Calculated properties

With r2SCAN, we obtain for Mg substituting for Sc in LaLuSc2O6 [Imm2] (1 in 6) (remark: doubtful) an energy of substitution of 4.91 eV. Calculations on the ordered Si0.5Ge0.5(100) surface [Pnnm] (H-passivated thin film, t = 11.1 Å) with WC (remark: doubtful: it includes the strain energy of another functional's geometry) yield a γ (relative to bulk and molecular H2) of 0.545 J m-2. Calculations on a neutral Hf vacancy defect in Hf2TaNbC4 [R-3m] (supercell size: 32 atoms, reference: pure elements) with SOGGA11 (remark: doubtful: it includes the strain energy of another functional's geometry) yield a formation enthalpy of 7.03 eV. With HSE06, we obtain for CaZnPH [R-3m] a computed largest spacing between adjacent energy levels near the Fermi level of 1.534 eV and a computed energy separation between the highest filled and lowest empty states of 1.534 eV. With r2SCAN, we obtain for the Ba2HgSbBi(100) surface [Cmc21] (t_film = 4.9 Å) a computed lowest direct band-gap energy E_dir of 1.220 eV. With PBEsol, we obtain for Ga replacing Co in CoSn2 [I4/mcm] (1-in-8 replacement) a density of electronic states g(E) within roughly 0.4 eV on either side of the Fermi level of 0.545 states/eV per atom. With HSE06, we obtain for Ga substituting for Ge (site 5 of 8) in Sn3Ge8Si3 [Cm] (1 in 16) a density of electronic states g(E) within roughly 0.4 eV on either side of the Fermi level of 0.111 states/eV per atom. Calculations on GaF3 [R-3m] with G0W0+BSE yield an electron–hole binding energy of the lowest direct excitonic state of 1.335 eV and a n(589 nm) with excitonic effects of 1.400. In the lab, GaF3 (R-3c) shows a refractive index of 1.457 (at 589 nm). With r2SCAN, we obtain for a neutral Ag vacancy defect in PtAu4Ag [Cmmm] (36-atom simulation cell) a density of electronic states g(E) within roughly 0.4 eV on either side of the Fermi level of 0.300 states/eV per atom. With PBEsol, we obtain for Mg replacing In (site 1 of 5) in Ba2AgIn7 [C222] (1-in-21 replacement) a density of electronic states g(E) within roughly 0.4 eV on either side of the Fermi level of 0.389 states/eV per atom. Calculations on Ge substituting for Si in Sc2Co3Si [P63/mmc] (1 in 6) with HSEsol yield a density of electronic states g(E) within roughly 0.4 eV on either side of the Fermi level of 0.404 states/eV per atom. With r2SCAN, we obtain for Pt4CuSn [C2/m] a volume of 15.6 Å^3/atom. With r2SCAN, we obtain for ZnHfN2 [I-42d] a unit-cell edge length a of 4.701 Å and a unit-cell parameter c of 9.727 Å. With OFR2, we obtain for Sn replacing Pb in PbO2 [Pnma] (1-in-8 replacement) a density of electronic states g(E) within roughly 0.4 eV on either side of the Fermi level of 0.503 states/eV per atom. With LDA, we obtain for the AgCrTe2(11-20) surface [R-3m] (t_film = 7.9 Å) a WF of 5.12 eV. Calculations on a neutral native Hf interstitial in Hf4Bi2AsP [P-3m1] (32-atom simulation cell) with optB86b-vdW yield a density of electronic states g(E) within roughly 0.4 eV on either side of the Fermi level of 0.380 states/eV per atom. Calculations on CoPt8 [I4/mmm] with PET-OMat-S (machine-learned potential) yield an E_form of -0.05 eV atom⁻¹. Calculations on the (110) surface of TaFe4Al3 [P4/mmm] (6.2 Å film) with PET-OMat-S (machine-learned potential) yield an E_surf of 2.11 J m-2. Calculations on Te replacing As (site 5 of 7) in InGa6As7 [Cm] (1-in-21 replacement) with r2SCAN yield a unit-cell edge length a of 7.090 Å, a length of lattice vector b of 4.101 Å, a unit-cell parameter c of 23.30 Å, an average distance from the impurity site to the 4 nearest atoms of 2.713 Å and a lattice volume change on a per-atom basis of 2.345 %. Calculations on the (100) surface of Y3PSb2 [I4/mmm] (4.2 Å film) with r2SCAN yield an E_surf of 0.98 J m-2. Calculations on the Ba2Sr2Zn(001) surface [I4/mmm] (t_film = 13.4 Å) with HSE06 yield a WF of 2.72 eV. Calculations on the Pd3In2As(100) surface [Cmc21] (t_film = 17.4 Å) with BEEF-vdW (remark: doubtful: the cells may differ in a second way, such as a distortion that only some of them made, so their differences needn't come from the stated change) yield a WF of 4.31 eV. Calculations on Pb replacing Nb in L12 NbRu3 (1-in-8 replacement) with optB88-vdW (remark: doubtful: it includes the strain energy of another functional's geometry) yield an energy of substitution of 3.48 eV. Calculations on a neutral Au vacancy defect (14-fold site) in Au3AgZn4 [R-3m] (supercell size: 32 atoms, reference: pure elements) with r2SCAN yield a formation enthalpy of 0.83 eV. Calculations on the GdRu2B2(010) surface [Fddd] (t_film = 4.4 Å) with PBEsol yield an E_surf of 2.11 J m-2. With PET-OMat-S (machine-learned potential), we obtain for HfW2TiO8 [Immm] (remark: doubtful: it relaxed to a cell whose proportions differ from the given one's by over 8%) a volume of 12.1 Å^3/atom. With PBEsol, we obtain for Zr substituting for Ta (site 2 of 2) in Ta4VMoC4 [P-1] (1 in 12) an energy of substitution of -0.12 eV. Calculations on MgZn5O6 [P-4m2] with PBEsol yield a computed largest spacing between adjacent energy levels near the Fermi level of 0.922 eV and a computed energy separation between the highest filled and lowest empty states of 0.922 eV. Calculations on the Mg2Cd2S3Te(11-20) surface [P3m1] (t_film = 4.2 Å) with vdW-DF2 (remark: doubtful: it includes the strain energy of another functional's geometry) yield an E_surf of 0.33 J m-2. Calculations on the (11-20) surface of V6Mo [R-3] (5.6 Å film) with r2SCAN+SOC yield a density of electronic states g(E) within roughly 0.2 eV on either side of the Fermi level of 1.480 states/eV per atom. With r2SCAN+SOC, we obtain for Nb4W3 [R-3m] a density of electronic states g(E) within roughly 0.4 eV on either side of the Fermi level of 0.845 states/eV per atom. Calculations on W3Mo2Ni [Amm2] with PET-OMat-S (machine-learned potential) yield a bulk modulus B_0 of 253 GPa.